ZnMo2O4 [Pbcm] was studied in r²SCAN+U, where its mean atomic volume equals 12 Å³ per atom.
MgSeO3·3H2O [P2_13, cubic] was studied in DFT (r2SCAN), where its mean atomic volume equals 10 Å³ per atom.
Within hybrid DFT (HSE06), Ga24NbB7N32 [P1] is found to have a mean atomic volume of 11 Å³ per atom.
Hf2Sb2N [P-3m1, trigonal] was studied in revTPSS, where its mean atomic volume equals 20 Å³ per atom.
Within DFT (r2SCAN), MnFeCo2 [Fm-3m, cubic] is found to have a mean atomic volume of 12 Å³ per atom.
BaCu2GeSe2S2 [P3_121, trigonal] was studied in hybrid DFT (HSE06), where its mean atomic volume equals 24 Å³ per atom.
MnGa4Al [I4/mcm, tetragonal] was studied in DFT (r2SCAN), where its mean atomic volume equals 17 Å³ per atom.
TlGaSiSe4 [I222, orthorhombic] was studied in r²SCAN+rVV10, where its mean atomic volume equals 28 Å³ per atom.
CaCd2ZnTe4 [I-4, tetragonal] was studied in HSE06+D3, where its mean atomic volume equals 34 Å³ per atom.
NaPd5 [P6/mmm, hexagonal] was studied in DFT (r2SCAN), where its mean atomic volume equals 18 Å³ per atom.
CsV6Sn2Sb4 [C2/m, monoclinic] was studied in r²SCAN+rVV10, where its mean atomic volume equals 24 Å³ per atom.
Within DFT (r2SCAN), Ti2AlB6 [C2/m, monoclinic] is found to have a mean atomic volume of 8 Å³ per atom.